Si-terminated C49-TiSi₂(021) slab (cell edges a < c < b) with adsorbed SiHN(CH₃)₂ | RPBE//rev-vdW-DF2 (remark: the same calculation in rev-vdW-DF2 missed its lab check) | energy of formation from CH₄(g), NH₃(g), SiH₄(g) and H₂(g) 1.82 eV
cyclo[CH2CH2CHCHCH] adsorbed on Rh(211) | RPBE//rev-vdW-DF2 (remark: the same calculation in rev-vdW-DF2 missed its lab check) | E_form using CH₄ gas and H₂ gas as references 4.86 eV
adsorbed CH₃CCH₃ on N/Ti-terminated TiN(100) | r2SCAN+rVV10//rev-vdW-DF2 (remark: the same calculation in rev-vdW-DF2 missed its lab check) | E_form using CH₄ gas and H₂ gas as references 3.16 eV
MoO2(NH)Br2 adsorbed on Mo/N-terminated β-Mo2N(001) | r2SCAN+rVV10//rev-vdW-DF2 (remark: the same calculation in rev-vdW-DF2 missed its lab check; some starts fell apart, so it may be short-lived) | formation energy referenced to solid Mo and gas-phase HBr, NH₃, H₂O and H₂ -5.98 eV
atomic hydrogen on the (111) surface of iridium precovered with 1.9 ethylcyclopentadienyl groups per square nanometer, cell cross-section 1.61 nm^2 | r2SCAN+rVV10//rev-vdW-DF2 (remark: the same calculation in rev-vdW-DF2 missed its lab check on clean surfaces) | ΔEf (vs. H₂(g)) -0.43 eV
H_i near the Si₃N₄/GaN interfaces (polar faces of GaN), 1.8 Å into the amorphous Si3N4 from interface 2, the N face, (000-1), of GaN against Si3N4, bonded to 1 N at charge +1, bonded to 1 Si at charge -1, Fermi level at the VBM of GaN, against H2 molecules | HSE06 hybrid DFT (remark: one site in one model; the H stays a proton, with its electrons on the stack's own atoms; not checked against measurements) | defect formation energy in charge state 0 0.31 eV
one absorbed water molecule (undissociated or split into a hydroxyl pair) in an amorphous oxide with cation ratio In:Ga:Zn = 2:1:3, at a site beside a void where it rests at charge 0 as two hydroxyls, with O bonded to Zn at 2.16 Å, In at 2.19 Å, Zn at 2.29 Å, and O bonded to Zn at 2.02 Å, Zn at 2.16 Å, In at 2.16 Å, Fermi level at the conduction band minimum, against water vapour | HSE06 (relaxed in HSE06) (remark: a learned potential made the glass; not checked against measurements, and a related check on crystals missed; without dispersion; one site in one model) | formation energy in charge state 0 -1.53 eV
CH3CC adsorbed on Mo(110) | RPBE//rev-vdW-DF2 (remark: the same calculation in rev-vdW-DF2 missed its lab check) | E_form using CH₄ gas and H₂ gas as references 2.42 eV
CoH(PF₃)₂ on the (0001) surface of cobalt | RPBE//rev-vdW-DF2 (remark: the same calculation in rev-vdW-DF2 missed its lab check; some starts fell apart, so it may be short-lived) | formation energy referenced to solid Co and gas-phase HF, PH₃ and H₂ -2.73 eV
adsorbed Ta(HI)N species on the N-terminated (10-11) facet of ε-phase TaN | optB88-vdW//rev-vdW-DF2 (remark: the same calculation in rev-vdW-DF2 missed its lab check) | formation energy referenced to solid Ta and gas-phase HI, NH₃ and H₂ -1.43 eV
BH₂ on the (111) surface of nickel | optB88-vdW//rev-vdW-DF2 (remark: the same calculation in rev-vdW-DF2 missed its lab check) | E_form using BH₃ gas and H₂ gas as references -1.67 eV
interstitial H near the interface of amorphous Al2O3 on amorphous In3GaZn2O8, 3.3 Å into the amorphous In3GaZn2O8 from interface 2, bonded to 1 O at charge +1, bonded to 1 In + 1 Zn at charge -1, Fermi level at the VBM of amorphous In3GaZn2O8, against H2 molecules | HSE06 hybrid DFT (remark: one site in one model; not checked against measurements) | defect formation energy in charge state +1 -2.62 eV | defect formation energy in charge state -1 2.85 eV
H at an interstitial site in amorphous In-Ga-Zn oxide (In:Ga:Zn = 1:1:4 at. ratio), mean over sites, Fermi level at the conduction band minimum, against ½H₂ | HISS (remark: a learned potential made the glass; not checked against measurements) | formation energy in charge state +1 -0.30 eV | defect formation energy ΔEf(q = -1) with q = -1 limited to hydride geometries 0.59 eV
low-density a-InGaZnO₄ (5.53 g/cm³) with interstitial O, site that forms a peroxide in charge state 0, with one O bonded to Zn at 1.96 Å and In at 2.13 Å and the other to In at 2.18, 2.24 and 2.33 Å, EF at the CBM, relative to ½O₂ | HISS (remark: a learned potential made the glass; not checked against measurements, and a related check on crystals missed; a single hole may be bound too weakly; one site in one model; includes a lasting rearrangement of the glass) | formation energy in charge state -1 0.42 eV
Si atom adsorbed on the Ru(10-15) surface | rev-vdW-DF2 (remark: this method missed its lab check) | E_form using SiH₄ gas and H₂ gas as references -2.31 eV
interstitial F in amorphous In-Ga-Zn oxide (In:Ga:Zn = 4:1:1), at a site where it rests at charge -1 as a fluoride ion, with F bonded to In at 2.19 Å, In at 2.25 Å, Fermi level at the conduction band minimum, against ½F2 | HSE06 hybrid DFT (remark: a learned potential made the glass; not checked against measurements; one site in one model; includes a lasting rearrangement of the glass) | formation energy in charge state -1 -2.77 eV
Ru(Me-amd)2(CO) adsorbed on Ru/Si-terminated CsCl-type RuSi(110), Me-amd: N,N'-dimethylacetamidinate | rev-vdW-DF2 (remark: this method missed its lab check) | formation energy referenced to solid Ru and gas-phase CH₄, NH₃, H₂O and H₂ 8.34 eV
cyclo[C(CH2CH3)(SiH2)CHCHCHCH] adsorbed on Ni-terminated δ-Ni2Si(100) (axes b < a < c) | rev-vdW-DF2 (remark: this method missed its lab check) | ΔEf (vs. CH₄(g), SiH₄(g), H₂(g)) 4.22 eV
interstitial molecular N₂ in amorphous Ga₂O₃, void-adjacent site where it sits as molecular N₂ in charge state 0, neither N bonded to a metal, EF at the CBM, relative to N₂ gas | HISS (remark: a learned potential made the glass; not checked against measurements; without dispersion; one site in one model) | formation energy in charge state 0 1.57 eV
PH2 adsorbed on Cu(111) | optB88-vdW//rev-vdW-DF2 (remark: the same calculation in rev-vdW-DF2 missed its lab check) | E_form using PH₃ gas and H₂ gas as references -0.68 eV
F at an interstitial site in amorphous In-Ga-Zn oxide (In:Ga:Zn = 4:2:3 at. ratio), fluoride site at q = -1, F–In bond lengths 2.25, 2.31 and 2.46 Å, EF at the CBM, referenced to ½F₂ | DD-PBE0 (remark: a learned potential made the glass; not checked against measurements; one site in one model) | formation energy in charge state -1 -3.54 eV
hydrogen interstitial near the heterointerface of an amorphous HfO₂ film on amorphous InGa₃Zn₂O₈, distance to interface 2 = 0.6 Å, in a-InGa₃Zn₂O₈, CN(O) = 1 at q = +1, CN(Ga) = 1 and CN(Hf) = 1 at q = -1, EF - E_VBM(a-InGa₃Zn₂O₈) = 0, μ referenced to H₂ molecules | HSE06 hybrid DFT (remark: one site in one model; not checked against measurements) | defect formation energy in charge state +1 -3.03 eV | defect formation energy in charge state 0 2.56 eV | defect formation energy in charge state -1 3.65 eV
F at an interstitial site in amorphous In-Ga-Zn oxide (In:Ga:Zn = 1:2:1 at. ratio), fluoride site at q = -1, bond lengths F–Ga 2.01 Å and F–In 2.40 Å, EF at the CBM, referenced to ½F₂ | r2SCAN meta-GGA (remark: a learned potential made the glass; not checked against measurements; one site in one model) | formation energy in charge state -1 -3.26 eV
O at an interstitial site in amorphous In-Ga-Zn oxide (In:Ga:Zn = 3:1:1 at. ratio), at a site where it rests at charge 0 as a peroxide ion, with O bonded to Zn at 1.97 Å, Ga at 2.04 Å, and O bonded to In at 2.09 Å, In at 2.19 Å, Fermi level at the conduction band minimum, against ½O2 | DD-PBE0 (remark: a learned potential made the glass; not checked against measurements, and a related check on crystals missed; a single hole may be bound too weakly; one site in one model) | formation energy in charge state -1 0.64 eV